DFT-r2SCAN run on ThCo2Sn2 [P4/nmm] finished: shear modulus of elasticity = 39 GPa, Young's modulus E = 103 GPa
DFT-r2SCAN run on LaY2Pt [Pnma] finished: shear modulus of elasticity = 19.5 GPa, Young's modulus E = 52 GPa